Computed values

According to RPBE on r²SCAN geometries, a vacant Ni site in amorphous Ni50Zr50 (sample mean, one value per site) (remark: not checked against measurements; a learned potential made the glass; only 2 sites gave a value; sites were chosen for an easy hop of the host's atom) has a Ni–vacancy exchange barrier for a neighbouring Ni atom of 0.39 eV.